Simulation summary

Q: What does r2SCAN give for an O atom (bonded to 4 In; 3.09 Å from the defect) (the lower in coupling of 2 such) at an O vacancy holding two H (charge +2; as one H on metal and a hydroxyl; the missing O was bonded to 2 In and 1 Ga; nearest metals Ga at 1.8 Å, In at 2.0 Å, In at 2.3 Å, In at 3.2 Å and In at 3.5 Å) in amorphous In-Ga-Zn-O (In:Ga:Zn = 10:1:1) (remark: such values missed their lab check; a learned potential made the glass)?
A: The oxygen-17 quadrupolar coupling C_Q is -1.73 MHz and the quadrupolar asymmetry parameter ηQ is 0.72.

Task: estimate the LAK on r2SCAN geometries result for an O atom (bonded to 1 In and 2 Ga; 2.58 Å from the defect) at interstitial H (charge -1; as H on metal; nearest metals In at 1.8 Å, Zn at 1.9 Å, Ga at 2.3 Å, In at 2.6 Å and In at 3.5 Å) in amorphous In-Ga-Zn oxide (In:Ga:Zn = 2:3:1) (remark: such values missed their lab check; a learned potential made the glass; usually not the lowest form at this charge; includes a lasting rearrangement of the glass).
Answer: oxygen-17 quadrupolar coupling C_Q 5.09 MHz

Task: estimate the HSE06 on r2SCAN geometries result for an O atom (bonded to 2 In and 1 Ga; 2.43 Å from the defect) at an O vacancy holding one H (charge -1; as H on metal; the missing O was bonded to 2 In and 1 Ga; nearest metals In at 1.9 Å, In at 1.9 Å, Ga at 1.9 Å, In at 3.3 Å and Ga at 3.5 Å) in amorphous oxide of In and Ga in the atomic ratio 1:2 (remark: such values missed their lab check; a learned potential made the glass; metals trap two of the electrons, and in HSE06 such forms are almost never as stable as charge +1).
Answer: oxygen-17 quadrupolar coupling C_Q 4.36 MHz

Q: What does r2SCAN give for an O atom (bonded to 4 Ga; 2.90 Å from the defect) at an O vacancy (charge 0; the missing O was bonded to 3 Ga; nearest metals Ga at 1.5 Å, Ga at 1.6 Å, Ga at 2.8 Å, Ga at 3.1 Å and Ga at 3.7 Å) in amorphous Ga-Zn oxide (Ga:Zn = 5:1) (remark: such values missed their lab check; a learned potential made the glass)?
A: The oxygen-17 quadrupolar coupling C_Q is 2.41 MHz and the quadrupolar asymmetry parameter ηQ is 0.82.

Task: estimate the LAK on r2SCAN geometries result for an O atom (bonded to 1 In and 3 Ga; 3.63 Å from the defect) at an O vacancy (charge 0; the missing O was bonded to 1 In and 2 Ga; nearest metals In at 1.8 Å, Ga at 1.8 Å, Ga at 2.7 Å, Ga at 3.0 Å and In at 3.6 Å) in amorphous In-Ga oxide (In:Ga = 2:1) (remark: such values missed their lab check; a learned potential made the glass; the structure isn't a minimum in HSE06; it may ionize in a larger cell).
Answer: oxygen-17 quadrupolar coupling C_Q 3.95 MHz

Task: estimate the HSE06 on r2SCAN geometries result for an O atom (bonded to 1 In and 3 Zn; 2.79 Å from the defect) at an O vacancy with one H 4.3 Å away (charge +1; as H on metal; the missing O was bonded to 3 Ga and 1 Zn; the metals nearest to the vacant site are Ga at 2.1 Å, Zn at 2.2 Å, Ga at 2.4 Å, Ga at 2.5 Å and Ga at 3.1 Å) in amorphous InGaZnO4 of low density (5.53 g/cm³) (remark: such values missed their lab check; a learned potential made the glass; the structure isn't a minimum in HSE06).
Answer: oxygen-17 quadrupolar coupling C_Q -2.23 MHz

Q: What does r2SCAN give for an O atom (bonded to 2 Ga and 1 Zn at 1.83 to 2.01 Å) in amorphous oxide of Ga and Zn in the atomic ratio 2:1 (pristine, quenched model 5) (remark: such values missed their lab check; a learned potential made the glass)?
A: The oxygen-17 quadrupolar coupling C_Q is 5.15 MHz and the quadrupolar asymmetry parameter ηQ is 0.32.

Task: estimate the LAK on r2SCAN geometries result for an O atom (bonded to 3 Ga; 2.62 Å from the defect) at an O vacancy (charge 0; the missing O was bonded to 3 Ga; nearest metals Ga at 1.4 Å, Ga at 1.8 Å, Ga at 2.2 Å, Ga at 2.8 Å and Ga at 3.0 Å) in Ga2O3 with an amorphous structure (remark: such values missed their lab check; a learned potential made the glass).
Answer: oxygen-17 quadrupolar coupling C_Q 5.18 MHz